Q: What does r2SCAN+rVV10 give for TaScC$_{2}$ (space group R-3m)?
A: The shear elastic modulus is 191 GPa and the Young's modulus E is 457 GPa.

Task: estimate the r2SCAN result for Rh$_{5}$BaP$_{2}$ (space group Immm).
Answer: shear elastic modulus 63 GPa and Young's modulus E 164 GPa